DFT results

| formula | symmetry | system | method | remark | result |
|---|---|---|---|---|---|
| tetragonal SrLaRh2N2 (strontium lanthanum rhodium nitride) | P-4m2, #115 | N_i (q = 0) center, 24 atoms per supercell | vdW-DF-cx | - | DOS near EF (about ±0.4 eV) 0.468 states/eV per atom |
| Au7AgSn2Sb2 | C2/m | Ge substituting for Sn, 1 in 8 | r²SCAN | - | DOS near EF (about ±0.4 eV) 0.353 states/eV per atom |
| tetragonal CaRuB (calcium ruthenium boride) | P4/nmm, #129 | V_Ru (q = 0) center, 24 atoms per supercell | HSEsol | - | DOS near EF (about ±0.4 eV) 0.410 states/eV per atom |
| rhombohedral Zr3NbS8 (zirconium niobium sulfide) | R-3m, #166 | - | v2-sregTM | - | DOS near EF (about ±0.4 eV) 0.344 states/eV per atom |
| rhombohedral Sn3Ge11 (tin germanide) | R3m, #160 | In_Sn center (site 2 of 3), 1/9 substitution | LDA | - | DOS near EF (about ±0.4 eV) 0.113 states/eV per atom |
| monoclinic PdNi4Cu3 intermetallic | P2/c, #13 | Ag_Pd center, 1/4 substitution | PBEsol | - | DOS near EF (about ±0.4 eV) 1.227 states/eV per atom; total spin magnetic moment of the cell 6.949 μB; maximum spin magnetic moment on a single atom 0.475 μB |
| mu-phase Ta6Ni7 | - | - | HISS | - | DOS near EF (about ±0.4 eV) 0.724 states/eV per atom |
| rhombohedral In2Ga2N3As | R3m, #160 | Zn_In center (4-fold site), 1/8 substitution | HSE06 | - | DOS near EF (about ±0.4 eV) 0.051 states/eV per atom |
| cubic Ni3InN (nickel indium nitride) | Pm-3m, #221 | Cd_In center, 1/8 substitution | PBEsol | - | DOS near EF (about ±0.4 eV) 0.501 states/eV per atom |
| SrCa2Mg9 | R-3m | Sc substituting for Ca, 1 in 8 | PBEsol | - | DOS near EF (about ±0.4 eV) 0.651 states/eV per atom |
| tetragonal Ti4NbAl11 intermetallic | P4mm, #99 | V_Ti (q = 0) center (site 4 of 4), 64 atoms per supercell | MS0 | - | DOS near EF (about ±0.4 eV) 0.381 states/eV per atom |
| hexagonal NbPdGe (niobium palladium germanide) | P-62m, #189 | Nb_Ge (q = 0) center (next to 3 Nb and 6 Pd), 27 atoms per supercell | HSE06 | doubtful: the average over energy may be far from the value at the Fermi level itself, and can even change the other way | DOS near EF (about ±0.4 eV) 0.509 states/eV per atom |